Computed values

Within r2SCAN meta-GGA, cubic Ca₃Cu₆Si₂ (space group Im3̄m) is found to have a states at Fermi level of 0.35 per eV per atom and an unenhanced Sommerfeld coefficient of 9.0 mJ/(mol K²).
Within r²SCAN+U+rVV10 shifted to the HSE06 gap, monoclinic CrH₂Cl₆ (space group C2/c) is found to have a direct absorption at 589 nm of 8.3 per μm.
Interstitial Ti in diamond-cubic Ge (space group Fd-3m) was studied in HSE06 hybrid DFT, where its zero phonon line (electron capture at charge +2) equals 0.57 eV, its relaxation energy (electron capture at charge +2) equals 0.06 eV, its emission peak if radiative (electron capture at charge +2) equals 0.51 eV and its emission width at 300 K (electron capture at charge +2) equals 0.13 eV.
Within r2SCAN meta-GGA, CuGe2P3 (space group Imm2) is found to have a vibrational free energy (298 K) of 8 meV/atom.
Within r²SCAN+rVV10, monoclinic Ba₃Au₂As₄ (space group C2/m) is found to have a field gradient Vzz (Au) of 42.1 ×10²¹ V/m², a field gradient's asymmetry (Au) of 0.63, a quadrupole coupling size (Au) of 557 MHz and a highest NQR line (Au) of 297 MHz.
rutile TiO2 (space group P42/mnm) (on the r2SCAN structure) was studied in G₀W₀@r²SCAN, where its calculated band gap equals 3.20 eV. In the lab, TiO2 (P42/mnm) shows a band gap of 3.0 eV (rutile).
Within r²SCAN + spin-orbit coupling, n-type conduction in 10H-SiC (space group P3m1) is found to have a Seebeck coefficient at 900 K (doping 1e+18 per cm³) of -644 μV/K, a Seebeck coefficient at 900 K (doping 1e+19 per cm³) of -446 μV/K, a Seebeck coefficient at 900 K (doping 1e+20 per cm³) of -252 μV/K and a Seebeck coefficient at 900 K (doping 1e+21 per cm³) of -86 μV/K.
tetragonal BaAu₂Al₂ (space group I4/mmm) was studied in r2SCAN meta-GGA, where its field gradient Vzz (Au) equals 4.13 ×10²¹ V/m² and its field gradient's asymmetry (Au) equals 0.00.